First-principles data

hybrid DFT (HSE06) run on Dy₂O₃ (Ia3̄), N interstitial defect, using elemental reference phases for the atomic chemical potentials (remark: a lower state may be missing; the guest's 4f shell is frozen; not checked against measurements) finished: formation energy with Fermi level in mid gap = 4.07 eV, most stable charge with Fermi level in mid gap = 0.00 e, formation energy with Fermi level at valence band top (charge +3) = -0.58 eV, formation energy with Fermi level at valence band top (charge +2) = 0.14 eV, formation energy with Fermi level at valence band top (charge 0) = 4.07 eV, formation energy with Fermi level at valence band top (charge -1) = 7.02 eV